First-principles data

Task: estimate the r2SCAN result for Hf4Ir3Os (Im-3m).
Answer: volumetric mass density 17.73 g/cc, energy relative to the most stable decomposition products 108 meV/atom, cohesive energy (E_coh) 7.74 eV per atom and total DOS at the Fermi energy 0.88 per eV per atom

Task: estimate the r2SCAN result for CuSiTh (P63/mmc).
Answer: maximum local magnetic moment 0.14 μ_B, saturation magnetic polarisation J_s 0.09 T, absolute spin polarisation at the Fermi level 51 % and lowest energy among non-FM spin configurations, referenced to FM 12 meV per magnetic atom